Computed values

Formula	Symmetry	Functional	Refractive index at long wavelengths	Electronic permittivity	Refractive index at 589 nm	Birefringence at long wavelengths	Birefringence at 589 nm	Onset of direct absorption at 1 per μm [eV]
FeSnF6·6H2O	R-3, no. 148	r²SCAN+U+rVV10 shifted to the HSE06 gap	1.42	2.03	1.43	0.030	0.031	5.81
RbTi4O8	Cm, no. 8	r²SCAN+U shifted to the HSE06 gap	2.40	5.76	1.91	0.275	0.642	1.22
Li2Sc2Pd2PbSn	P-4m2, no. 115	r²SCAN shifted to the HSE06 gap with spin–orbit coupling	4.49	20.1	4.57	0.009	0.032	0.97
GaAl2Te3	C2/m, no. 12	r²SCAN+rVV10 shifted to the HSE06 gap	2.80	7.83	3.15	0.103	0.090	2.26